Computed values

Task: estimate the r2SCAN meta-GGA result for K2CoO2F (P-3m1) (remark: without LO-TO splitting).
Answer: highest optical phonon frequency at Γ 569 1/cm